DFT results

At the r2SCAN level, tetragonal Hg₂Zn₂Se₃Te [P4̄m2, no. 115] shows a ΔEf of -0.49 eV atom⁻¹.
According to HSE06, trigonal AgAlSe₂ [P3m1, no. 156] (+1.5% uniaxial strain along [1-100], other dimensions held) has a mean nearest-neighbor separation of 2.554 Å, a distance from aluminum to the closest atom in its first coordination shell of 2.524 Å and a distance from Al to its farthest first-shell neighbor of 2.658 Å.
At the MS2 level, tetragonal VCo₃Al₂ [P4/mmm, no. 123] (on the lattice of VCo3Ga2) shows a DOS near EF (about ±0.2 eV) of 0.577 states/eV per atom.
According to PBEsol, monoclinic Cu₂B₂SSe₃ [C2, no. 5] has a bulk elastic modulus of 108 GPa.
According to LDA, tetragonal O [P4₂/mnm, no. 136] (at 3 GPa) has a maximum local spin moment of 0.547 Bohr magnetons.
According to HSE06, tetragonal SrTiSb [I4/mmm, no. 139] (+1% biaxial strain in the (110) plane) has a DOS near EF (about ±0.2 eV) of 0.608 states/eV per atom, an E_strain of 1.798 meV/atom and an average in-plane stress (tensile positive) of 0.985 GPa.
At the r2SCAN level, rhombohedral ordered MgS₀.₂₅Se₀.₇₅ [R3m, no. 160] shows a lowest Γ-point phonon frequency excluding acoustic modes (imaginary reported as negative) of 44.70 cm⁻¹, an average κL at 300 K of 16.92 W/m·K, an in-plane (⊥ c) lattice thermal conductivity at 300 K of 19.37 W/m·K and an isotropic average of the lattice thermal conductivity tensor at 300 K in the absence of isotopic disorder of 18.28 W/m·K.
At the r2SCAN level, vacancy-ordered double perovskite Rb₂HfCl₆ [Fm3̄m, no. 225] (remark: without LO-TO splitting) shows a highest-frequency Γ mode without LO–TO splitting of 337 cm⁻¹.
According to r2SCAN, orthorhombic BeCdSeTe [Pmm2, no. 25] (+1% biaxial strain in the (100) plane) (remark: without LO-TO splitting) has a highest-frequency Γ mode without LO–TO splitting of 453 cm⁻¹.
At the r2SCAN+rVV10 level, monoclinic GeSe₂O₈ [C2/m, no. 12] (remark: doubtful) shows a harmonic mean of the directional hole effective masses of 3.595 m₀.
At the RPA@PBEsol level, tetragonal CoNiCu₂ [I4̄m2, no. 119] (remark: doubtful: it includes the strain energy of another functional's geometry) shows a ΔEf of 0.08 eV atom⁻¹.
At the vdW-DF3-opt2 level, TiZrTa2N4 [Pmm2] shows a DOS near EF (about ±0.2 eV) of 0.365 states/eV per atom.